DFT results

transition-state theory on rev-vdW-DF2//r²SCAN+rVV10 (no better than guessing on published processes) run on bare W(110) versus amorphous Si3N4 with 4.3 NH2 and 4.3 NH per nm², initial uptake of MoF6 after the inhibitor acetic acid (100 Pa; a layer with a one-molecule gap in each cell wherever it stays), precursor at 10 Pa (remark: this method missed its lab check on sticking probabilities; first steps on ideal surfaces, not a film's selectivity; one patch of a glass that a learned potential made; the limits are for a further step that takes 1 s or no time; the slab has a lower form; this approach missed its lab check on selectivity; uptake on W(110) is rough) finished: lower bound on log10 of the ratio of uptake rates, W(110) to Si₃N₄, at 250 °C = 2.2, lower bound on log10 of the ratio of uptake rates, W(110) to Si₃N₄, at 400 °C = 1.1, upper limit of log10 of the uptake rate on W(110) over that on Si₃N₄ at 250 °C = 9.1, upper limit of log10 of the uptake rate on W(110) over that on Si₃N₄ at 400 °C = 4.9